C10H7Br3N2O (space group P-1) by r²SCAN+rVV10 → bulk modulus 13 GPa
Ca₂Au₂SbP (space group P3m1, trigonal) by DFT (r2SCAN) → bulk modulus 63 GPa
Zn₃Ga₂Cr₁₂S₂₄ (space group I4̄m2, tetragonal) by DFT (r2SCAN) → bulk modulus 86 GPa
FeCoP (space group Pnma) by DFT (r2SCAN) → bulk modulus 192 GPa